First-principles data

r²SCAN gives hexagonal KGaF4 (space group P-6, no. 174) a net magnetic moment μ of 0.00 Bohr magnetons per atom.

r²SCAN predicts that orthorhombic Pa2Sc2ZrPt5 (space group Cmcm, no. 63) has a net magnetic moment μ of 0.00 Bohr magnetons per atom.

HSE predicts that delta-TaN (space group Fm-3m) has a net magnetic moment μ of 0.00 Bohr magnetons per atom.

r2SCAN+rVV10 predicts that tetragonal CaMn2N2 (space group I4/mmm, no. 139) has a net magnetic moment μ of 0.00 Bohr magnetons per atom.

GGA-PBE gives orthorhombic Ag2FeO4 (space group Fddd, no. 70) a net magnetic moment μ of 0.00 Bohr magnetons per atom.

HSE gives Tl2HfF6 (space group P-62m) a net magnetic moment μ of 0.00 Bohr magnetons per atom.

r²SCAN predicts that Pb2ThSi2O8 (space group P3) has a net magnetic moment μ of 0.00 Bohr magnetons per atom.

PBE0 gives double perovskite Ba2CdWO6 a net magnetic moment μ of 0.00 Bohr magnetons per atom.

r²SCAN predicts that rhombohedral Ag2RuNbO6 (space group R-3, no. 148) has a net magnetic moment μ of 0.00 Bohr magnetons per atom.

r²SCAN predicts that monoclinic LiRh2NbO6 (space group C2/m, no. 12) has a net magnetic moment μ of 0.00 Bohr magnetons per atom.

r²SCAN gives ThPSe (space group P4/nmm) a net magnetic moment μ of 0.00 Bohr magnetons per atom.

r²SCAN gives marcasite NaO2 a net magnetic moment μ of 0.00 Bohr magnetons per atom.

GGA-PBE gives α-Al2O3 (space group R-3c, no. 167) a net magnetic moment μ of 0.00 Bohr magnetons per atom.

HSEsol predicts that tetragonal RbKPdI6 (space group I-4, no. 82) has a net magnetic moment μ of 0.00 Bohr magnetons per atom.

r2SCAN+rVV10 predicts that triclinic Li2Al2SeSCl4 (space group P-1, no. 2) has a net magnetic moment μ of 0.00 Bohr magnetons per atom.

GGA-PBE gives tetragonal MnSbO4 (space group I41md, no. 109) a net magnetic moment μ of 0.66 Bohr magnetons per atom.

GGA-PBE gives monoclinic K3TlO3 (space group C2/m, no. 12) a net magnetic moment μ of 0.00 Bohr magnetons per atom.

r²SCAN predicts that cubic Ca2CdPb (space group Fm-3m, no. 225) has a net magnetic moment μ of 0.00 Bohr magnetons per atom.

r²SCAN gives orthorhombic EuGaBS4 (space group I222, no. 23) a net magnetic moment μ of 1.00 Bohr magnetons per atom.

r2SCAN+rVV10 gives hexagonal NaSr2Cu3As3 (space group P-62m, no. 189) a net magnetic moment μ of 0.00 Bohr magnetons per atom.

r²SCAN predicts that monoclinic LaAlN2 (space group P21/c, no. 14) has a net magnetic moment μ of 0.00 Bohr magnetons per atom.

r²SCAN predicts that tetragonal RbMn2P2 (space group I4/mmm, no. 139) has a net magnetic moment μ of 0.00 Bohr magnetons per atom.

HSE gives LiBaSF (space group Cmcm) a net magnetic moment μ of 0.00 Bohr magnetons per atom.

optB86b-vdW predicts that monoclinic SnP4F2 (space group Pm, no. 6) has a net magnetic moment μ of 0.00 Bohr magnetons per atom.